Simulation summary

* glassy Al28.8Hf3.8Zr3.8La1.9O61.5: r2SCAN with HSE06's shift (remark: a learned potential made the glass) theoretical Tauc gap 5.69 eV, optical constant n at 633 nm 1.802
* glassy Hf22.1Zr7.5Al2.4Sc2O65.9: r2SCAN (remark: a learned potential made the glass) ε(0) 19.7
* amorphous Ti34Nb29Ba21Zr16 oxide: r2SCAN with HSE06's shift (remark: a learned potential made the glass) theoretical Tauc gap 4.34 eV, optical constant n at 633 nm 2.138
* glassy germanium-arsenic-tellurium (20 at.% Ge, 36 at.% As and 44 at.% Te): r2SCAN with HSE06's shift (remark: a learned potential made the glass) optical constant n at 1550 nm 4.256
* glassy germanium-arsenic-selenium (47 at.% Ge, 16 at.% As and 37 at.% Se): r2SCAN with HSE06's shift (remark: a learned potential made the glass) optical constant n at 1550 nm 3.923
* glassy Si18.2Y13.5Al7.9O44.1N16.3: r2SCAN (remark: a learned potential made the glass) formation energy E_f -2.721 eV/atom
* glassy Hf17.7Si13.3Zr2.3O66.7: r2SCAN+rVV10 (remark: a learned potential made the glass) mass density (ρ) 6.309 g/cm3, Young's modulus 118 GPa, average cation coordination number 5.38, mean bond length ⟨d⟩ 1.963 Å, ΔEf -3.38 eV/atom
* glassy arsenic-antimony-selenium (40 at.% As, 23 at.% Sb and 37 at.% Se): r2SCAN (remark: a learned potential made the glass) ε(0) 20.4
* glassy Si5As2Te3: r2SCAN+rVV10 (remark: a learned potential made the glass) mass density (ρ) 3.992 g/cm3, Young's modulus 39.5 GPa, ⟨CN⟩ 3.21, mean bond length ⟨d⟩ 2.448 Å, ΔEf 0.0818 eV/atom
* glassy SiBN:H (28 at.% Si, 35 at.% B, 10 at.% N and 27 at.% H, mass density 2.365 g cm⁻³): r2SCAN with HSE06's shift (remark: a learned potential made the glass; this method failed a lab check: refractive index) optical constant n at 633 nm 3.163
* glassy Ta27.6Ba1.8O70.7: r2SCAN (remark: a learned potential made the glass) ε(0) 17.4
* amorphous Si68Ba16Al10P6 oxide: r2SCAN with HSE06's shift (remark: a learned potential made the glass) theoretical Tauc gap 6.73 eV, optical constant n at 633 nm 1.560